First-principles data

Q: What does B3LYP-D4/C-PCM give for the third transition state in the aqueous cleavage of the Si-N bond of SiF3-NHSiH3 (a cluster model of silicon nitride) by acetic acid (3 further explicit waters, etchant at 1 mol/L, associative path; at this point: H transfer)?
A: The Si(central)–N(leaving) bond length is 1.792 angstrom and the imaginary-mode frequency νi (magnitude) is 952 cm^-1.

Q: What does r²SCAN-D4//ωB97X-D3(BJ) give for gaseous AlMe(OH)2 (name: dihydroxo(methyl)aluminium) (remark: not checked against measurements)?
A: The vertical ionization energy is 10.38 eV and the ionization energy (adiabatic) is 9.52 eV.

Q: What does ωB97M-V//r²SCAN+rVV10 give for the reaction Ru(acac)2(CO)2 → Ru(acac)(CO)2* + acac* (Ru(acac)2(CO)2 = bis(acetylacetonato)dicarbonylruthenium) on amorphous WO3 surface bearing 4.1 OH groups per square nanometer, a model of the native oxide on W metal (1.46 nm² cell) (remark: not checked against measurements; one patch of a glass that a learned potential made)?
A: The reaction energy to the adsorbed products, relative to the separated reactants is -0.09 eV.

Q: What does r²SCAN+rVV10 give for the reaction Mo(NtBu)2(NMe2)* + H2 → MoH(NtBu)2* + HNMe2 on methylated amorphous SiO2 (a model of SiOCH), with 2.8 Si-CH3 and 1.4 OH per nm², carrying the product of O-H* + Mo(NtBu)2(NMe2)2 → O-Mo(NtBu)2(NMe2)* + HNMe2 (1.45 nm² cell) (remark: not checked against measurements; one patch of a glass that a learned potential made; the reference surface relaxed to a lower form; the slab may have a lower form)?
A: The ΔE‡ (from the adsorbed state) is 1.28 eV, the energy of the transition state with respect to the separated reactants is 1.21 eV, the reaction energy to the adsorbed products, relative to the separated reactants is -0.38 eV, the ΔE, separated reactants → separated products is 0.76 eV and the energy cost of desorbing the volatile by-product is 1.15 eV.

Task: estimate the HSE result for diffusion of the pair of substitutional As and a vacancy on Si sites along the Σ5 (210)[001] symmetric tilt grain boundary in diamond-cubic Si (charge 0) (remark: not checked against measurements).
Answer: energy barrier to migration along [001] 2.04 eV, energy barrier to migration along [1-20] 2.04 eV, migration barrier along the easiest direction, referenced to bulk 0.87 eV and migration barrier in the easiest direction minus the bulk's, plus the segregation energy -0.40 eV

Q: What does r²SCAN+rVV10 give for an inhibitor layer of butanethiol (bound by BuSH + OH* → C4H9S* + H2O) on amorphous MoO3 with 4.1 OH per nm² (a model of molybdenum's native oxide) (1.46 nm² cell) (remark: this method missed its lab check on layers' densities and losses; one patch of a glass that a learned potential made; this layer may not form)?
A: The differential reaction energy per molecule between coverages of 0 and 0.7 nm⁻² is -0.06 eV, the differential reaction energy per molecule between coverages of 0.7 and 1.4 nm⁻² is -0.30 eV, the differential reaction energy per molecule between coverages of 1.4 and 2 nm⁻² is -0.06 eV, the differential reaction energy per molecule between coverages of 2 and 2.7 nm⁻² is 0.17 eV and the differential reaction energy per molecule between coverages of 2.7 and 3.4 nm⁻² is -0.60 eV.

Q: What does PBEsol ΔSCF on r²SCAN geometries give for Nb on Sn's site next to Zn on Sn's site in rutile SnO2 [P42/mnm] (charge -1, atom: Nb with 6 O at 1.87 to 2.11 Å, part of the defect) (remark: such values missed their lab check, which had only other elements; less sure, as charge may have moved towards the hole)?
A: The Nb 3d core-level shift with respect to Nb_Sn in the +1 charge state is -1.13 eV.

Task: estimate the RPBE//rev-vdW-DF2 result for Ru(tmm)(CO)* dissociation to Ru(CO)* + tmm* on the (10-15) facet of ruthenium (tmm: trimethylenemethane).
Answer: forward activation barrier from the adsorbed reactant 0.72 eV

Q: What does TASK on r²SCAN geometries give for Ge (Fd-3m) doped with 1.85 at.% substitutional Te (8.1×10²⁰ cm⁻³) (periodic array of neutral dopants, at the undoped r2SCAN lattice, no spin-orbit coupling, conduction band edge taken at L) (remark: the same calculation in HSE06 missed its lab check; the sampled k-points may miss some valleys)?
A: The upward shift of the absorption onset energy (pristine host, same electron density, uniform neutralising background) is 0.697 eV, the optical effective mass of the undoped host with the same number of electrons added in a jellium background is 0.202 m_0 and the bare plasma frequency ωp of the dopant-free host with equally many electrons in jellium is 3.33 eV.

Q: What does HSE give for a defect pair of a native O interstitial and Ti replacing Hf in o-hafnium dioxide [#29] (in its lowest form at each charge) (remark: not checked against measurements)?
A: The (+2/0) charge transition level above the VBM at -1.5% hydrostatic volume change is 1.061 eV, the (+2/0) charge transition level above the VBM at +1.5% hydrostatic volume change is 1.041 eV, the (+2/0) charge transition level above the VBM at -2% biaxial strain in the (001) plane is 0.979 eV, the (+2/0) charge transition level above the VBM at +2% biaxial strain in the (001) plane is 1.105 eV, the ε(+2/0) − E_VBM under [100] uniaxial stress at -1% strain is 1.036 eV and the ε(+2/0) − E_VBM under [100] uniaxial stress at +1% strain is 1.061 eV.

Task: estimate the transition-state theory on r²SCAN+rVV10 (no better than guessing on published processes) result for the initial uptake of bis(ethylcyclopentadienyl)ruthenium after the inhibitor 1,3-dimethylimidazol-2-ylidene (100 Pa; a full layer wherever it stays) on bare Ru(0001) versus amorphous SiO2 with 4.1 OH per nm² (precursor at 10 Pa) (remark: this method missed its lab check on sticking probabilities; first steps on ideal surfaces, not a film's selectivity; one patch of a glass that a learned potential made; the slab has a lower form; this approach missed its lab check on selectivity; uptake on Ru(0001) is rough; uptake on SiO2 is rough).
Answer: log10 of the relative uptake rate on Ru(0001) versus SiO2 at 250 °C -2.7

Q: What does scalar-relativistic r²SCAN give for an isolated Be⁰–Cr⁰ atom pair (lowest electronic state found, spin-unrestricted)?
A: The ⟨S²⟩ value at R = 0.3 Å is 1.00, the ⟨S²⟩ value at R = 0.35 Å is 2.01, the ⟨S²⟩ value at R = 0.4 Å is 1.00, the ⟨S²⟩ value at R = 0.45 Å is 1.00, the ⟨S²⟩ value at R = 0.5 Å is 1.00 and the ⟨S²⟩ value at R = 0.6 Å is 1.00.

Q: What does DLPNO-CCSD(T)/CBS//B3LYP-D4 plus ωB97M-V/SMD solvation give for the aqueous cleavage of the Si-Cl bond of Si(OH)3-Cl by F⁻ (3 further explicit waters, etchant at 1 mol/L, associative path) (remark: this method missed its lab check)?
A: The free energy of the pre-reaction complex with respect to the isolated reactants at 25 °C is 8.9 kJ mol⁻¹, the Gibbs free energy of the first transition state (Si-F bond formation) relative to the separated reactants at 25 °C is 29.4 kJ mol⁻¹, the ΔG(separated reactants → intermediate adduct) at 25 °C is -11.4 kJ mol⁻¹, the Gibbs energy of the Si–Cl cleavage transition state (TS2) at 25 °C measured from the reactants at infinite separation is -8.7 kJ mol⁻¹ and the G(product complex) − G(separated reactants) at 25 °C is -75.9 kJ mol⁻¹.

Q: What does GGA-PBEsol give for Zn/Zr co-substituted wurtzite AlN with cation-site fractions of 8.33% Zn and 8.33% Zr ((0001) film at +3% biaxial strain, one quasi-random Al40Zn4Zr4N48 cell) (remark: the same calculation in r2SCAN+rVV10 missed its lab check)?
A: The square of the thickness-mode electromechanical coupling factor kt is 22.0 %.

Q: What does HSE give for L12 Pt3Y [#221] (r2SCAN structure)?
A: The average carrier speed at the Fermi level is 6.92 ×10⁵ m/s.

Q: What does PBE0-D3(BJ)/SMD//B3LYP-D4 give for the aqueous GeF3-SiH3 + HF reaction (Ge–Si cleavage, SiGe cluster model) (3 further explicit waters, etchant at 1 mol/L, associative path) (remark: this method missed its lab check; the change with temperature is unreliable; ωB97M-V's barriers for Ge and SiGe are far above those from measured etch rates)?
A: The common logarithm of the transition-state theory (TST) rate per bond per second in 1 molar etchant at 80 °C is -15.3.

Q: What does B2GP-PLYP-D3(BJ)//ωB97X-D3(BJ) give for gaseous Cu(OH)(dmap) (name: (1-dimethylamino-2-propoxo)(hydroxo)copper) (remark: not checked against measurements; a ground state's spin is unsure; the ion is at best metastable)?
A: The ionization energy (adiabatic) is 8.42 eV.

Q: What does ωB97X-D3(BJ) give for gaseous BCl(OH)⁺ (singlet, cation of: chloro(hydroxo)boron)?
A: The interatomic distance d(B-Cl) is 1.622 angstrom, the interatomic distance d(B-O) is 1.247 angstrom and the Cl-B-O bond angle is 176 °.

Task: estimate the r²SCAN + Boltzmann transport with a constant mean free path result for A15 OsNb3 [#223] (r2SCAN structure) (remark: this method missed its lab check; the bands' parts of the mean Hall coefficient nearly cancel, so unequal scattering could change even its sign).
Answer: 295 K Hall concentration (unsigned, from the mean Hall coefficient) 13.0 ×10²² cm⁻³ and μH/λ at 295 K (mean free path λ in nm) 0.443 cm² V⁻¹ s⁻¹

Task: estimate the r²SCAN + SOC + Boltzmann transport with a constant mean free path result for MnP-type platinum monogermanide [#62] (r2SCAN structure, axes b < a < c) (remark: the same calculation in r2SCAN missed its lab check; the mean Hall coefficient's sign depends on the scattering that is assumed).
Answer: ordinary low-field Hall coefficient RH for B ∥ a at 295 K (negative for electrons) 0.559 ×10⁻¹⁰ m³/C, 295 K ordinary Hall coeff. (low field, B along b, − for electrons, + for holes) -3.47 ×10⁻¹⁰ m³/C, initial slope dρ_H/dB of the ordinary Hall resistivity at 295 K for B ∥ c (negative if electron-like) 0.704 ×10⁻¹⁰ m³/C and directionally averaged low-field Hall coefficient R0 at T = 295 K -0.734 ×10⁻¹⁰ m³/C

Q: What does r²SCAN+rVV10 give for Hf0.5Zr0.5O2 in the monoclinic P21/c phase with cation-site fractions of 6.25% La and 6.25% Ga and a compensating O-site vacancy fraction of 3.12% (stress-free, one quasi-random Hf14Zr14La2Ga2O62 cell) (remark: not checked against measurements)?
A: The theoretical band gap (counting any defect levels) is 4.30 eV.

Q: What does scalar-relativistic MP2 give for an isolated B⁰–Mg⁰ atom pair (lowest electronic state found, head-on collision, by centre-of-mass energy) (remark: not checked against measurements)?
A: The internuclear separation at closest approach for E = 1 eV is 1.801 angstrom, the internuclear separation at closest approach for E = 3 eV is 1.565 angstrom, the internuclear separation at closest approach for E = 10 eV is 1.260 angstrom, the internuclear separation at closest approach for E = 30 eV is 0.918 angstrom, the internuclear separation at closest approach for E = 100 eV is 0.625 angstrom and the internuclear separation at closest approach for E = 300 eV is 0.4296 angstrom.

Q: What does r²SCAN + SOC give for 1212-type Cu2CaSr2TlO7 (r2SCAN structure)?
A: The specific Sharvin conductance, (001) plane is 0.0341 ×10¹⁵ S/m², the specific Sharvin conductance, (100) plane is 0.246 ×10¹⁵ S/m², the specific Sharvin conductance, (110) plane is 0.239 ×10¹⁵ S/m², the specific Sharvin conductance, (101) plane is 0.237 ×10¹⁵ S/m² and the specific Sharvin conductance, (111) plane is 0.234 ×10¹⁵ S/m².

Q: What does scalar-relativistic CCSD(T) give for an isolated pair of neutral K and Ca atoms (lowest electronic state found, relative to the separate atoms) (remark: not checked against measurements)?
A: The interaction energy at a separation of 0.2 Å is 7444.8 eV, the interaction energy at a separation of 0.25 Å is 4806.1 eV, the interaction energy at a separation of 0.3 Å is 3194.7 eV, the interaction energy at a separation of 0.35 Å is 2190.7 eV, the interaction energy at a separation of 0.4 Å is 1561.3 eV and the interaction energy at a separation of 0.45 Å is 1148.7 eV.

Q: What does TASK give for O vacancy with added N near the amorphous Al2O3/amorphous In3GaZn2O8 interface (0.6 Å into the amorphous In3GaZn2O8 from interface 2) (remark: one site in one model; the glass itself may hold the carrier; includes a wider rearrangement of the stack; the same calculation in HSE06 missed its lab check)?
A: The +3/+1 CTL referenced to the VBM of amorphous In3GaZn2O8 is 0.69 eV and the +3/0 CTL referenced to the VBM of amorphous In3GaZn2O8 is 0.62 eV.

Q: What does PBEsol ΔSCF on r²SCAN+rVV10 geometries give for a C atom (bonded to O and 2 C, and to O of the surface) of intact adsorbed acetylacetone (enol) on bare monoclinic ZrO2(-111) (coverage 0.75 per nm²) (remark: not checked against measurements; at best metastable, as a reacted form is lower)?
A: The C 1s core-electron binding energy shift (ΔCEBE) relative to C attached to O and 2 C in gas-phase 2,4-pentanedione, with bond lengths to heavy atoms of 1.31, 1.38 and 1.49 Å is 0.09 eV.

Task: estimate the ωB97X-D3(BJ) result for gaseous GaMe(iPr)⁻ (singlet, anion of: isopropyl(methyl)gallium).
Answer: minimum Ga–C distance between central atom and ligand 2.091 angstrom, longest center-to-ligand Ga–C distance 2.107 angstrom and C-Ga-C bond angle 96 °

Task: estimate the PBEsol + Boltzmann transport with a constant mean free path result for Ni3La7 [#186] (r2SCAN structure) (remark: the same calculation in r2SCAN missed its lab check).
Answer: ordinary low-field Hall coefficient RH for B ∥ a at 295 K (negative for electrons) 1.15 ×10⁻¹⁰ m³/C, initial slope dρ_H/dB of the ordinary Hall resistivity at 295 K for B ∥ c (negative if electron-like) -13.0 ×10⁻¹⁰ m³/C and directionally averaged low-field Hall coefficient R0 at T = 295 K -3.55 ×10⁻¹⁰ m³/C

Q: What does optB88-vdW//rev-vdW-DF2 give for adsorbed cyclo-CH2CH2CH2CH2CHCH on the (111) surface of copper (remark: the same calculation in rev-vdW-DF2 missed its lab check on binding energies)?
A: The Gibbs adsorption energy within the harmonic approximation at 200 °C and 10 Pa is 0.47 eV, the Gibbs adsorption energy within the harmonic approximation at 300 °C and 10 Pa is 0.70 eV and the Gibbs adsorption energy within the harmonic approximation at 400 °C and 10 Pa is 0.94 eV.

Q: What does ωB97X-D3(BJ) give for the gas-phase reaction Si(OCH3)3(CH2CH2CH3) + Si(NH2)4 → Si(NH2)(OCH3)2(CH2CH2CH3) + Si(NH2)3(OCH3) (second reactant: a molecular model of an amino group; surface modeled: silicon nitride)?
A: The ΔSr(T = 298 K, P = 1 bar) is 37.8 J/(mol K) and the reaction zero-point energy change ΔE_ZPE is -4.4 kJ mol⁻¹.

Q: What does rev-vdW-DF2 give for the surface reaction CHCC_ads → CHC_ads + C_ads over Mo(111) (remark: not checked against measurements)?
A: The ΔEr (each adsorbed species calculated separately) is -0.22 eV.

Q: What does spin-polarized r²SCAN+rVV10 on geometries relaxed without spin give for a shorted capacitor of wurtzite Al0.67Sc0.33N (0001) on Pt(111) and under Al(111) (8 cation planes thick, ordered alloy with zigzag chains of the rarer cation, fcc Pt and fcc Al strained to fit the film, abrupt single-domain model, polarized away from the top interface) (remark: the same calculation in HSE06 missed its lab check; an electrode reconstructed)?
A: The Schottky barrier for electrons ΦBn (P away from the contact) is 1.08 eV, the φBn at the interface where P points from the film into the electrode is 2.26 eV, the Φp (P pointing away from the interface) is 2.39 eV and the p-type Schottky barrier with polarisation pointing towards the interface is 1.21 eV.